Task: estimate the PBE result for ordered Si₁.₅Sn₀.₅C in I4̄m2 (20 GPa).
Answer: average volume per atom 13 A^3/atom

Q: What does MACE-MPA-0 (machine-learned potential) give for CdZnSSe in Pmm2 (+2.25% biaxial strain in the (100) plane)?
A: The average volume per atom is 26 A^3/atom.

Q: What does GFN1-xTB (tight binding) give for GeSi₂ in C2/m (+3% uniaxial strain parallel to [100])?
A: The average volume per atom is 23 A^3/atom.

Task: estimate the PET-MAD-S 1.6 (machine-learned potential) result for ordered Ba₀.₅Sr₀.₅TaO₃ in Amm2 (+2.4% uniaxial strain parallel to [100]).
Answer: average volume per atom 13 A^3/atom

Q: What does PBE give for ordered InP₀.₅As₀.₂₅Sb₀.₂₅ in P4̄m2 (4 GPa)?
A: The average volume per atom is 27 A^3/atom.

Task: estimate the PET-MAD-S 1.6 (machine-learned potential) result for Hf₂Nb₂Mo₂C₅ in Cm ((001)-plane biaxial strain: +0.8%).
Answer: average volume per atom 12 A^3/atom

Task: estimate the LDA result for AlBNAs in P-6m2.
Answer: average volume per atom 15 A^3/atom

Q: What does PET-OMat-S (machine-learned potential) give for SiSn in Pm-3m?
A: The average volume per atom is 22 A^3/atom.

Q: What does PBE+D3(BJ) give for In₂SbBi in P4mm (+0.75% uniaxial strain parallel to [100])?
A: The average volume per atom is 28 A^3/atom.

Q: What does revPBE+D3(BJ) give for Rb2GeSnIBr5 in Pmmm?
A: The average volume per atom is 37 A^3/atom.

Q: What does PBE+D3(BJ) give for TiPtS₂Se₂ in Pm?
A: The average volume per atom is 19 A^3/atom.

Q: What does MACE-MPA-0 (machine-learned potential) give for ordered Ta₀.₅Nb₀.₅As₀.₅P₀.₅ in P3m1?
A: The average volume per atom is 16 A^3/atom.

Q: What does PBE give for AgAuO in P4/mmm?
A: The average volume per atom is 17 A^3/atom.

Task: estimate the PBE+D3 result for AgCuSnSe₃ in Cm (+0.75% uniaxial strain parallel to [100]).
Answer: average volume per atom 26 A^3/atom

Q: What does WC give for B20 cobalt monogermanide in P2₁3 (8 GPa)?
A: The average volume per atom is 12 A^3/atom.

Task: estimate the PBE result for BeZn₃Te₄ in Cc.
Answer: average volume per atom 28 A^3/atom